Computed values

Q: What does r2SCAN meta-GGA give for cubic TaFe4Pt [F-43m]?
A: The theoretical band-gap energy is 0.00 eV.

Q: What does r2SCAN+U give for PbIn2NpBr8 [P2/m]?
A: The lead 6s occupation number per atom is 2.0, the DOS-weighted average of E − E_VBM over occupied Pb 6s states is -7.52 eV, the lead 6p occupation number per atom is 1.3, the indium 5s occupation number per atom is 1.9, the DOS-weighted average of E − E_VBM over occupied In 5s states is -2.44 eV and the indium 5p occupation number per atom is 0.8.

Task: estimate the r2SCAN+U shifted to the HSE06 gap result for Li2VF6 [P42/mnm].
Answer: long-wavelength index of refraction 1.57, high-frequency dielectric constant ε_∞ 2.47, refractive index n (λ = 589 nm) 1.59, birefringence Δn at long wavelengths 0.005, double refraction for 589 nm light 0.004 and ν_d 42

Task: estimate the r2SCAN meta-GGA result for BaMg3In3 [Pmmn].
Answer: R(450 nm) 71 %, R(550 nm) 66 %, R(633 nm) 64 % and R(650 nm) 64 %

Q: What does HSE06 hybrid DFT give for triclinic FeAl2SnO6 [P1]?
A: The theoretical band-gap energy is 2.04 eV.

Task: estimate the r2SCAN meta-GGA result for tetragonal Y2Cu2Ag [P4/mbm] (remark: metallic, and in good metals electrons carry most of the heat).
Answer: Pugh's ratio B/G 5.00, longitudinal speed of sound 3.78 km s⁻¹, S-wave velocity V_S 1.50 km s⁻¹, Debye velocity 1.70 km s⁻¹, Debye temp. 186 K and minimum lattice thermal conductivity κ_min 0.51 W/(m·K)

Q: What does r2SCAN+U give for cubic BiCu3Cr4O12 [Im-3]?
A: The magnitude of the spin contribution to the copper magnetic moment in the presence of SOC is 0.65 μ_B, the magnitude of the spin contribution to the chromium magnetic moment in the presence of SOC is 2.00 μ_B and the net spin magnetisation including spin-orbit coupling is 6.00 μB per formula unit.

Q: What does r2SCAN meta-GGA give for tetragonal Ta2Fe [I4/mmm]?
A: The local magnetic moment on Ta is -0.26 μ_B and the local magnetic moment on Fe is 1.80 μ_B.

Q: What does r2SCAN meta-GGA give for Fe5Pd5Pt2 [C2/m]?
A: The partial DOS of Fe 3d states at E_F per eV and Fe atom is 0.64, the partial DOS of Pd 4d states at E_F per eV and Pd atom is 0.34 and the partial DOS of Pt 5d states at E_F per eV and Pt atom is 0.29.

Q: What does r2SCAN+U give for trigonal YFePoO6 [P-31c]?
A: The V_zz at the O nucleus is 10.7 ×10²¹ V/m², the asymmetry parameter η of the O EFG tensor is 0.58, the modulus of the oxygen nuclear quadrupole coupling e²Qq/h is 6.60 MHz and the maximum oxygen nuclear quadrupole resonance (NQR) frequency is 1.87 MHz.

Task: estimate the r2SCAN meta-GGA result for tetragonal YVMnGe2 [I-4m2].
Answer: interband imaginary permittivity ε″ at 0.5 eV 34, interband imaginary permittivity ε″ at 0.75 eV 19, interband imaginary permittivity ε″ at 1 eV 18, interband imaginary permittivity ε″ at 1.25 eV 19, interband imaginary permittivity ε″ at 1.5 eV 17 and interband imaginary permittivity ε″ at 2 eV 19

Q: What does r2SCAN meta-GGA give for tetragonal SrAu2O4 [I4_1/a]?
A: The r2SCAN E_g w/o SOC is 1.95 eV.